| compound | symmetry | case | theory | E_vac − E_VBM [eV] |
|---|---|---|---|---|
| Sr4O3F2 (1 1 0) surface | C2/m | slab thickness = 10.2 Å | r2SCAN | 3.69 |
| orthorhombic LiInS2 (1 0 0) surface | - | slab thickness = 6.9 Å | HISS | 7.05 |
| MgPb3SnS5 | R3m | (11-20) surface, 6.1 Å film | r2SCAN | 4.53 |
| LaYO3 (10-11) surface | P6/mmm | slab thickness = 4.0 Å | PBEsol | 4.04 |